Computed values

1. Gd2O2Se (P-3m1): r²SCAN maximum phonon frequency 544 cm^-1, highest long-wavelength LO phonon frequency ω_LO 530 cm^-1, average phonon wavenumber 238 cm^-1, Debye temperature θ_D from the average phonon frequency 457 K, max. phononic bandgap width 56 cm^-1, zero-point energy 44.3 meV per atom